Simulation summary

According to PBE+D3(BJ), hexagonal TiReS4 [P-6m2] (on the lattice of WReS4) has a net magnetic moment of 0.1 μB per atom.
According to LDA, tetragonal CsMn2P2 [I4/mmm] (+0.8% biaxial strain in the (001) plane) has a net magnetic moment of 0.7 μB per atom.
According to LDA, CoPtAl2 [P4/mmm] (on the lattice of CoNiAl2) has a net magnetic moment of 0.1 μB per atom.
According to PBEsol, tetragonal Fe2Co5Ni [P4/mmm] (-2% uniaxial strain along [001]) has a net magnetic moment of 1.7 μB per atom.
According to PBE, tetragonal La2ScFeO6 [P4/mmm] has a net magnetic moment of 0.2 μB per atom.
According to r2SCAN, SrCoNiF7 [C2] has a net magnetic moment of 0.0 μB per atom.
At the PBE level, tetragonal MoFePtNi [P4mm] shows a net magnetic moment of 0.9 μB per atom.
According to r2SCAN, Li5V2O6 [Cc] has a net magnetic moment of 0.0 μB per atom.